- Sr3Pd2Sn7 [Cmmm]: r²SCAN D(EF) 0.45 per eV per atom
- Na2Al2ZrS6 [C2/m]: r²SCAN electron effective mass along a 0.51 mₑ, electron effective mass along b 0.79 mₑ, out-of-plane (⊥ ab) electron effective mass m* 28 mₑ